Crystal	System	Theory	Remark	Number of contacts from film Hf to electrode O, normalized by interface area [per nm²]	d_min(Hf_film–O_electrode) [Å]	Mean contact distance d(Hf_film–O_electrode) [Å]	Number of contacts from film Zr to electrode Ru, normalized by interface area [per nm²]	d_min(Zr_film–Ru_electrode) [Å]	Mean contact distance d(Zr_film–Ru_electrode) [Å]
polar Pca2_1 Hf₀.₅Zr₀.₅O₂(001) slab between the O faces of two RuO₂(100) electrodes shorted together	8 cation planes thick, ordered alloy, rutile RuO2 strained to fit the film, abrupt single-domain model, polarization counted from cubic fluorite, with 1/2 O removed for each outermost cation at its top interface, polarized toward the top interface, polarity named as it started, at the interface that the polarization points toward	r2SCAN+rVV10	not checked against measurements; the film didn't stay uniform, so its phase and any polarization are only the starting ones; the relaxation didn't fully converge; an electrode reconstructed; the film reconstructed here	7.6	2.11	2.17	10.1	2.70	3.42